Calculated properties

crystal	symmetry	system	theory	remark	result
RhPdZnGa	P4mm	(110) surface, 12.9 Å film	r2SCAN	-	mean nearest-neighbour distance 2.549 Å; film thickness measured between the outermost atomic centers 11.10 Å; smallest interatomic separation 2.448 Å
Ba₅SnS₆	C2/m	-	HSE06	-	theoretical Eg 2.61 eV
MnSbS₂Cl	Pnma	-	r2SCAN+rVV10	not the ground state	theoretical max. energy gap near EF 1.340 eV; theoretical HOMO-LUMO gap 1.340 eV
Pb2SnS3	Pmmn	(010) surface, 18.6 Å film	HSE06	-	theoretical smallest direct gap 1.733 eV
NbFePd₁₄	P4/mmm	neutral Pd-site vacancy (site 3 of 5), 32-atom cell	r2SCAN	-	mean outward relaxation of the nearest neighbours around the defect -0.024 Å; maximum host-atom displacement 0.038 Å
Pd₂Zn₅	P4/mbm	(100) surface, 13.1 Å film	PBEsol	-	average DOS within approximately ±0.2 eV of the Fermi level 0.369 states/eV per atom
HfCu₂	P6/mmm	(101̄1) surface, 11.2 Å film	HSE06	-	average DOS within approximately ±0.2 eV of the Fermi level 0.522 states/eV per atom
ScAgZnAl	F4̄3m	-	r2SCAN+D3(BJ)	-	average DOS within approximately ±0.4 eV of the Fermi level 0.291 states/eV per atom